Calculated properties

With PBEsol (partly with r2SCAN force constants) + T-matrix and Boltzmann transport, we obtain for a Ni interstitial (Niᵢ) in aluminum nitride (charge state +1, 1 unpaired electron, free-carrier scattering neglected, defect concentration 1 × 10²⁰ cm⁻³) (remark: the same calculation in r2SCAN missed its lab check on dopants that give free carriers; the defect's scattering is probably a little low; leaves out scattering by the defect's spin or reorientation; sensitive to a small gap between the defect's levels) a mean phonon-defect scattering rate from the force-constant change alone (2 THz) of 2.3 ns⁻¹, a mean phonon-defect scattering rate from the force-constant change alone (3 THz) of 22 ns⁻¹, a mean phonon-defect scattering rate from the force-constant change alone (4 THz) of 140 ns⁻¹, a mean phonon-defect scattering rate from the force-constant change alone (6 THz) of 110 ns⁻¹, a mean phonon-defect scattering rate from the force-constant change alone (8 THz) of 120 ns⁻¹ and a mean phonon-defect scattering rate from the force-constant change alone (12 THz) of 170 ns⁻¹.